Task: estimate the HSE06 result for the Zr_Hf–Hᵢ center in monoclinic hafnium oxide (net spin 0 μB at charge +1 and 1 μB at charge 0) (remark: one charge is never the lowest (negative U); such values missed their lab check).
Answer: E_rel (q = +1, from the q = 0 geometry) 0.96 eV, dimensionless Huang–Rhys coupling constant S for the defect relaxing in charge state +1 from its charge 0 geometry 20, effective phonon frequency ħΩ for charge state +1 in the +1/0 configuration coordinate diagram 40 meV and effective phonon frequency ħΩ for charge state 0 in the +1/0 configuration coordinate diagram 36 meV

Task: estimate the r2SCAN+rVV10 result for a Ti adatom on Ru(0001).
Answer: shortest interatomic distance to Ru at the equilibrium adsorption site (lowest in energy) 2.37 Å, adsorption height at the most stable site, measured from the clean surface's topmost atom 1.76 Å, Bader charge at the preferred adsorption site 1.12 e and magnitude of the Hirshfeld atomic spin population N↑ − N↓ of the adatom at the minimum-energy site 0.00 μB

Q: What does ωB97M-V//ωB97X-D3(BJ) give for gaseous AlMe2(NMe3) (name: dimethyl(trimethylamine)aluminium) (remark: not checked against measurements)?
A: The first vertical ionization energy is 5.45 eV, the adiabatic ionisation potential (AIP) is 4.48 eV, the electron affinity E(optimized neutral) − E(optimized anion) is 0.23 eV and the vertical photodetachment energy of the anion is 0.74 eV.

Task: estimate the r2SCAN result for polar orthorhombic (Pca21) HfO2 with Ni on 6.25% of the cation sites and compensating vacancies on 3.12% of the O sites (stress-free, one quasi-random Hf30Ni2O62 cell, single domain, axis 1 the long one and 3 along the polarization as counted from fluorite) (remark: not checked against measurements).
Answer: stiffness coefficient C11 356 GPa, stiffness coefficient C22 384 GPa, stiffness coefficient C33 399 GPa, stiffness coefficient C23 132 GPa, stiffness coefficient C13 110 GPa and stiffness coefficient C12 139 GPa

Q: What does r2SCAN give for an In atom (bonded to 5 O; 2.77 Å from the defect) at interstitial H (charge +1; as a hydroxyl; nearest metals Ga at 2.7 Å, In at 2.8 Å, In at 2.8 Å, In at 2.8 Å and Zn at 2.9 Å) in amorphous In-Ga-Zn oxide (In:Ga:Zn = 3:1:2) (remark: such values missed their lab check, which had only other elements; a learned potential made the glass; includes a lasting rearrangement of the glass)?
A: The ¹¹⁵In nuclear quadrupole coupling constant (C_Q) is 144 MHz and the ηQ is 0.64.

Task: estimate the r2SCAN with semicore states result for an O atom (bonded to 2 In and 1 Ga at 1.83 to 2.14 Å) in amorphous In-Ga-Zn oxide (In:Ga:Zn = 4:2:3) (defect-free, quenched sample 2) (remark: such values missed their lab check; a learned potential made the glass).
Answer: ¹⁷O QCC (C_Q) 6.29 MHz

Q: What does r2SCAN give for an O atom (neighbours Ga at 1.87 Å (which has 5 O), In at 2.05 Å (5 O), In at 2.14 Å (6 O); 1.94 Å from the defect) at an O vacancy (charge +2; the missing O was bonded to 3 In; nearest metals In at 2.3 Å, In at 2.5 Å, In at 2.7 Å, In at 3.2 Å and Ga at 3.5 Å) in amorphous InGaZnO₄ generated with a cooling rate of 270 K/ps (remark: not checked against measurements; a learned potential made the glass; without the cell's charged background, about 0.2 eV higher per unit of positive charge; with the core hole its sign may differ)?
A: The O 1s XPS binding energy shift (initial-state approximation) referenced to the mean of all O sites in the defect-free film is -0.62 eV and the initial-state ΔBE(O 1s) vs. the same atom without the defect is -0.56 eV.

Q: What does r2SCAN+rVV10 give for a free-standing (011) film of 8 cation layers cut from monoclinic (P21/c) ZrO2 (with 2 × (O replaced by 2 F) on each face per 38 Å² cell) (remark: not checked against measurements)?
A: The layer-averaged bond length for cation layer 1 (layer 1 outermost, both faces averaged) is 2.066 Å, the layer-averaged bond length for cation layer 2 (layer 1 outermost, both faces averaged) is 2.129 Å, the layer-averaged bond length for cation layer 3 (layer 1 outermost, both faces averaged) is 2.138 Å and the layer-averaged bond length for cation layer 4 (layer 1 outermost, both faces averaged) is 2.139 Å.